zinc-blende GaP in F-43m, interstitial P, charge +1, Cs symmetry / RPBE at r²SCAN's lattice (remark: further local modes may be missing) / mean separation of the defect's phosphorus atom from 2 neighbouring phosphorus atoms in a cell of 64 lattice sites sampled at one k-point 2.201 Å